First-principles data

DD-RSH-CAM predicts that Si on O's site in cubic SrTiO3 [Pm-3m] (remark: the perfect host is probably unstable at 0 K; this charge state isn't settled) has a r$_{min}$(Si–Ti), charge state q = -2 of 2.21 Å and a Si dopant offset from the lattice site at q = -2 of 0.15 Å.